First-principles data

| formula | space group | system | functional | conduction band minimum below the vacuum level [eV] |
|---|---|---|---|---|
| Ti3Pt3Ge2Si | P3m1 | (11-20) surface, 8.4 Å film | GGA-PBEsol | 4.0 |
| Cd$_{5}$S$_{3}$Se$_{2}$ | R3m, no. 160 | (11$\bar{2}$0) slab, 8.5 Å thick layer | GGA-PBE | 4.4 |